Calculated properties

PBEsol with a finer k-mesh on r2SCAN+rVV10 geometries predicts that a wurtzite AlN(0001) slab between two RhAl(110) contacts held at equal potential (8 cation planes thick, CsCl-type RhAl strained to fit the film, abrupt single-domain model, polarized from bottom to top, with one N moved from the film's outermost layer into the electrode at the bottom interface, one per 83 Å², neutral cell) (remark: not checked against measurements; the electrode is strained by up to 6.4%; an electrode reconstructed) has an energy to remove that N from the film and insert it into the electrode of 2.38 eV.